Calculations on subsurface N interstitial in Mo(100) (the most weakly bound atom of an adsorbed layer of 10.1 N atoms/nm² (8 per cell), with the others left on the surface, most stable site 2.15 to 4.3 Å deep) with r2SCAN+rVV10 on rescaled rev-vdW-DF2 geometries (remark: the same calculation in rev-vdW-DF2 missed its lab check on pure metals) yield an E_rel with respect to N_ads of 2.33 eV.
With RPBE on rescaled rev-vdW-DF2 geometries, we obtain for interstitial nitrogen just below the scandium-terminated (010) surface of ScSi (axes c < a < b, the most weakly bound atom of an adsorbed layer of 10.3 N atoms/nm² (6 per cell), with the others left on the surface, most stable site 2.15 to 4.3 Å deep) (remark: the same calculation in rev-vdW-DF2 missed its lab check on pure metals; a host atom moved far off its site) an E_rel with respect to N_ads of 0.40 eV.
Calculations on interstitial nitrogen just below the silicon-terminated (111) surface of NiSi2 (the most weakly bound atom of an adsorbed layer of 5.9 N atoms/nm² (3 per cell), with the others left on the surface, most stable site 2.58 to 5.16 Å deep) with RPBE on rescaled rev-vdW-DF2 geometries (remark: the same calculation in rev-vdW-DF2 missed its lab check on pure metals; the layer reconstructs the surface, and other reconstructions may be lower; a whole plane shifted sideways, so it may depend on the slab's size) yield an E_rel with respect to N_ads of 1.34 eV.